Computed values

Calculations on the band of the Si-O stretch of OH bonded to Si (mixed with the bend of OH bonded to Si; motion of the slab's own bonds; the lower in wavenumber of 2 such; one mode per cell) at the reacting site before the step O-MoCl4* + SiH4 → O-MoHCl3* + SiH3Cl (earlier: MoCl5 binds at O-H and loses Cl as HCl) on α-cristobalite SiO2(101) with 4.9 single silanols per nm² (1.6 nm² cell) with r2SCAN+rVV10 yield a mean internuclear distance r of the bonds taking part in the stretch of 1.624 Å, an interatomic force constant along the bond axis, from the Cartesian Hessian of 27.0 eV/Å² and a band composition (share of the assigned motion) of 44 %. With PBEsol, we obtain for the band of the antisymmetric Al-C stretch of CH3 bonded to Al (mixed with the skeletal bend at Al bonded to two C and two O; one mode per cell) at the reacting site before the step O-H* + O-AlMe2* → (O)2AlMe* + CH4 (earlier: AlMe3 monomer binds at O-H and loses Me as CH4) on amorphous InGaZnO4 with 6.9 OH per nm² (1.2 nm² cell) (remark: one small patch, and a learned potential made the glass) a mean internuclear distance r of the bonds taking part in the stretch of 1.972 Å. With rev-vdW-DF2, we obtain for the band of the C-O stretch of O bonded to C and two Mo (the higher in wavenumber of 2 such; one mode per cell) at the reacting site after the step W(CO)6 → W(CO)5* + CO* on Mo(110) (clean) (A_cell = 1.1 nm²) (remark: the product may have lower forms) a mean internuclear distance r of the bonds taking part in the stretch of 1.277 Å. Calculations on the band of the C-H stretch of CH3 bonded to N (the 5th highest in wavenumber of 6 such; one mode per cell) at the reacting site after the step Hf(NMe2)4 → Hf(NMe2)3* + NMe2* on bare AlN(10-10) (A_cell = 0.9 nm²) with rev-vdW-DF2 (remark: the product may have lower forms) yield a mean internuclear distance r of the bonds taking part in the stretch of 1.115 Å. Calculations on the band of the symmetric Ru-C stretch of CH2 bonded to C and two Ru (mixed with the skeletal bend at CH2 bonded to C and two Ru; one mode per cell) at the reacting site after the step ZnEt2 → ZnEt* + Et* on O/Ru(0001) at θ = 1/4 ML, hcp hollow sites, (2×2) (A_cell = 1.0 nm²) with r2SCAN+rVV10 (remark: the product may have lower forms) yield a mean internuclear distance r of the bonds taking part in the stretch of 2.198 Å, an interatomic force constant along the bond axis, from the Cartesian Hessian of 4.2 eV/Å² and a band composition (share of the assigned motion) of 42 %. Calculations on the band of the symmetric C-H stretch of CH3 bonded to N (2 modes per cell) at the reacting site after the step SiMe3(NMe2) → SiMe3* + NMe2* on Cu(100) (clean) (A_cell = 1.0 nm²) with r2SCAN+rVV10 (remark: the product may have lower forms) yield a mean internuclear distance r of the bonds taking part in the stretch of 1.102 Å and an interatomic force constant along the bond axis, from the Cartesian Hessian of 26.5 eV/Å². With rev-vdW-DF2, we obtain for the band of the Ir-H stretch of IrH bonded to 9 Ir and Si (one mode per cell) at the reacting site before the step SiH3* → SiH2* + H* (earlier: SiH4 dissociates at its bond to H) on Ir(111) (clean) (A_cell = 1.0 nm²) (remark: one H had left the Si atom beforehand, which the equation doesn't show) a mean internuclear distance r of the bonds taking part in the stretch of 1.619 Å. With rev-vdW-DF2, we obtain for the band of the C-H stretch of CH bonded to three C (16 modes per cell) on diamond(100)-(2×1), with one H on each dimer atom (1.0 nm² cell) a mean internuclear distance r of the bonds taking part in the stretch of 1.106 Å. With rev-vdW-DF2, we obtain for the band of the C-H stretch of CH2 bonded to two C (the lower in wavenumber of 2 such; one mode per cell) at the reacting site after the step Ru(chd)(CO)3 → Ru(chd)(CO)2* + CO (chd = 1,3-cyclohexadiene) on (0001) surface of β-Si3N4 bearing 6.0 NH2 and 6.0 NH per square nanometer (A_cell = 1.5 nm²) (remark: the product may have lower forms) a mean internuclear distance r of the bonds taking part in the stretch of 1.110 Å. Calculations on the band of the symmetric W-O stretch of O bonded to C and two W (one mode per cell) at the reacting site after the step Ru(dmbd)(CO)3 → Ru(dmbd)(CO)2* + CO* (dmbd = 2,3-dimethylbutadiene) on bare W(110) (1.1 nm² cell) with r2SCAN+rVV10 (remark: the product may have lower forms) yield a mean internuclear distance r of the bonds taking part in the stretch of 2.166 Å, an interatomic force constant along the bond axis, from the Cartesian Hessian of 7.4 eV/Å² and a band composition (share of the assigned motion) of 47 %. Calculations on the band of the Hf-Cl stretch of Cl bonded to Hf (2 modes per cell) at the reacting site after the step O-H* + HfCl4 → O-HfCl3* + HCl on hydroxylated monoclinic ZrO2(001), with 7.5 bridging OH per nm² (1.1 nm² cell) with PBEsol (remark: the product may have lower forms) yield a mean internuclear distance r of the bonds taking part in the stretch of 2.390 Å. Calculations on the band of the antisymmetric Ru-C stretch of CH bonded to two C and Ru (mixed with the skeletal bend at CH bonded to two C and Ru; 2 modes per cell) at the reacting site after the step RuCp2 → Ru(C5H5)* + C5H5* on Rh(111) (clean) (A_cell = 1.0 nm²) with rev-vdW-DF2 (remark: the product may have lower forms) yield a mean internuclear distance r of the bonds taking part in the stretch of 2.243 Å. With rev-vdW-DF2, we obtain for the band of the Si-H stretch of SiH3 bonded to Si (the higher in wavenumber of 2 such; one mode per cell) at the reacting site after the step SiH3CH3(g) → SiH3* + CH3* (at two bonded surface atoms (bare Si and bare Si)) on otherwise hydrogen-terminated Si(110) surface (A_cell = 1.3 nm²) (remark: the product may have lower forms) a mean internuclear distance r of the bonds taking part in the stretch of 1.491 Å. Calculations on the band of the Si-H stretch of SiH bonded to two C and Si (one mode per cell) beside the reacting site before the step C2H2(g) → C2H2* (at the two atoms of one dimer (bare Si and bare Si)) on cubic SiC(001)-2×1 (3C polytype), otherwise hydrogen-terminated (A_cell = 1.5 nm²) with rev-vdW-DF2 yield a mean internuclear distance r of the bonds taking part in the stretch of 1.494 Å. With PBEsol, we obtain for the band of the N-H stretch of weakly hydrogen-bonded NH bonded to three Ti (4 modes per cell) at the reacting site after the step N-H* + MoO2Cl2 → N-MoO2Cl* + HCl on TiN(111) capped by a complete NH layer at the positions of the next N layer (A_cell = 0.9 nm²) (remark: an idealized termination; the product may have lower forms) a mean internuclear distance r of the bonds taking part in the stretch of 1.028 Å. With r2SCAN+rVV10, we obtain for the band of the Hf-O stretch of O bonded to two Al and Hf (mixed with the Al-O stretch of O bonded to two Al and Hf; one mode per cell) at the reacting site after the step O-H* + HfBr4 → O-HfBr3* + HBr on hydroxylated α-Al2O3(0001) surface with 15.3 bridging OH groups per nm² (A_cell = 1.4 nm²) (remark: the product may have lower forms) a mean internuclear distance r of the bonds taking part in the stretch of 1.969 Å, an interatomic force constant along the bond axis, from the Cartesian Hessian of 15.2 eV/Å² and a band composition (share of the assigned motion) of 50 %. Calculations on the band of the N-C stretch of CH3 bonded to N (mixed with the N-C stretch of CH2 bonded to C and N; the higher in wavenumber of 2 such; 3 modes per cell) at the reacting site after the step O-H* + Hf(NEtMe)4 → O-Hf(NEtMe)3* + HNEtMe on Ge(100)-(2×1) surface made up of H–Ge–Ge–OH dimers with all OH groups on one side of the row (A_cell = 1.3 nm²) with PBEsol (remark: the product may have lower forms) yield a mean internuclear distance r of the bonds taking part in the stretch of 1.450 Å. Calculations on the band of the O-H stretch of weakly hydrogen-bonded OH bonded to three La (the lower in wavenumber of 2 such; one mode per cell) at the reacting site before the step O-H* + HfCl4 → O-HfCl3* + HCl on hydroxylated hexagonal La2O3(0001) surface with 10.0 OH/nm² (A_cell = 1.2 nm²) with rev-vdW-DF2 (remark: one of several forms of this termination) yield a mean internuclear distance r of the bonds taking part in the stretch of 0.977 Å. With rev-vdW-DF2, we obtain for the band of the O-H stretch of OH bonded to Hf (one mode per cell) at the reacting site before the step O-H* + Si2Cl6 → O-Si(SiCl3)Cl2* + HCl (SiCl3 = trichlorosilyl) on hydroxylated monoclinic HfO2(-111), with 2.3 terminal OH and 2.3 bridging OH per nm² (1.3 nm² cell) a mean internuclear distance r of the bonds taking part in the stretch of 0.972 Å.